A Ga atom (bonded to 5 O at 1.90 to 2.06 Å) in amorphous indium gallium oxide with an atomic In:Ga ratio of 1:5 (defect-free, quenched sample 2) was studied in r²SCAN (remark: such values missed their lab check; a learned potential made the glass; the sign means little, as η is near 1), where its quadrupole coupling C_Q of ⁷¹Ga equals 15.7 MHz and its field-gradient asymmetry η equals 0.96.
CO* dissociation to C* and O* on Al3Ti(110) terminated by Al was studied in rev-vdW-DF2, where its C-O distance in the transition state (breaking bond) equals 1.71 Å, its magnitude of the transition state's imaginary frequency (rigid slab) equals 384 cm-1, its net Bader charge on the adsorbate in the transition state equals -2.93 e and its zero-point correction to the forward barrier equals -0.06 eV.
Within r²SCAN, an O atom (bonded to 3 In; 3.16 Å from the defect) at an O vacancy holding one H (charge -1; as H on metal; the missing O was bonded to 2 In and 1 Ga; nearest metals In at 1.9 Å, Ga at 2.1 Å, In at 2.3 Å, Zn at 2.7 Å and Zn at 3.2 Å) in amorphous indium gallium zinc oxide with an atomic ratio of In:Ga:Zn = 2:1:1 (remark: not checked against measurements; a learned potential made the glass; it may ionize in a larger cell; metals trap two of the electrons, and in HSE06 such forms are almost never as stable as charge +1; without the cell's charged background, about 0.2 eV higher per unit of positive charge; with the core hole its sign may differ) is found to have an initial-state O 1s binding-energy shift (relative to its element's mean in the defect-free film) of 0.20 eV and an initial-state O 1s binding-energy shift (relative to the same atom without the defect) of -0.17 eV.
Within ωB97M-V//ωB97X-D3(BJ), gaseous MnI3 (name: manganese triiodide) (remark: not checked against measurements; spin-contaminated; lacks the spin-orbit correction) is found to have a vertical ionization energy of 9.23 eV.
Within HISS, N replacing O, with added F, close to the interface of the a-SiO2/a-InGaZnO4 heterostructure, model no. 2 (6.4 Å into the amorphous InGaZnO4 from interface 1) (remark: one site in one model; includes a wider rearrangement of the stack; an unsure charge correction; a nearby site is lower; a lower state of another sort isn't counted; not checked against measurements) is found to have a binding energy (positive if bound) relative to a free F atom (charge +4 before and after) of 2.04 eV and a binding energy (positive if bound) relative to a free F atom (Fermi level at the VBM of amorphous InGaZnO4) of 2.04 eV.
An In atom (bonded to 5 O; to 6 O without the defect; 3.96 Å from the defect) at an O vacancy holding one H (charge -1; as H on metal; the missing O was bonded to 2 In and 1 Ga; nearest metals Zn at 1.7 Å, In at 2.0 Å, In at 2.5 Å, Zn at 3.0 Å and Ga at 3.5 Å) in a-InGaZnO4 (cooling rate 270 K/ps) was studied in r²SCAN (remark: such values missed their lab check, which had only other elements; a learned potential made the glass; it may ionize in a larger cell; metals trap two of the electrons, and in HSE06 such forms are almost never as stable as charge +1), where its quadrupole coupling C_Q of ¹¹⁵In equals -110 MHz and its field-gradient asymmetry η equals 0.87.
the third intermediate in the aqueous cleavage of the Ge-Sn bond of GeF3-SnH3 (a cluster model of GeSn) by HF2⁻ (3 further explicit waters, etchant at 1 mol/L, associative path; at this point: with the bond broken and a new group on the center) was studied in ωB97M-V/SMD//B3LYP-D4, where its intrinsic atomic orbital charge on the central Ge equals 1.97 e and its intrinsic atomic orbital charge on the leaving Sn equals -0.16 e.
Within r²SCAN-D4//PBE0-D3(BJ), the gas-phase reaction Nb(OEt)5 + H2O → Nb(OH)(OEt)4 + EtOH (remark: not checked against measurements) is found to have a reaction enthalpy at 298 K of 7.9 kJ/mol.